{"formula": "Y3Zn11", "sg": "Immm", "xc": "r2SCAN", "rigidity modulus [GPa]": 42, "Young's modulus (Y) [GPa]": 107}